* PbSe2 [Pa-3], (110) surface, 5.1 Å film: HSE12 theoretical minimum direct band gap 2.038 eV
* rhombohedral Ta4Ti3C7 [R3m], Ti-site Hf (site 2 of 3), 11.1% Hf: SG4 DOS near EF (about ±0.4 eV) 0.286 states/eV per atom